Calculated properties

| Compound | Space group | System | Method | Result |
|---|---|---|---|---|
| orthorhombic antimony triselenide | Pnma, orthorhombic | carriers: electrons | HSE06 hybrid DFT | HSE06 electron effective mass along the lightest direction 0.17 m0; largest principal electron effective mass (HSE06) 2.89 m0; assured HSE06 electron DOS effective mass 0.97 m0; electron complexity factor (HSE06) 4.1; assured HSE06 conduction-band complexity factor 4.1; HSE06 minimum direct CB1–CB2 splitting near the CBM 0.00 eV |
| SrPb4Se5 | P4/mmm | - | perturbation theory (r2SCAN) | clamped-ion permittivity ε_∞ used for AMSET transport calculations 13.9 |
| In3Sc3Te4I4 | R3m, rhombohedral | (10-17) surface | r2SCAN+rVV10 | surface energy per unit area 0.26 J m⁻² |
| W2C | Pbcn | - | the Boltzmann equation for a metal (r2SCAN, scaled by Ziman's formula, with PBEsol's spin-orbit correction) | phonon-limited electrical resistivity at 77 K from the Ziman formula 7.48 μΩ-cm |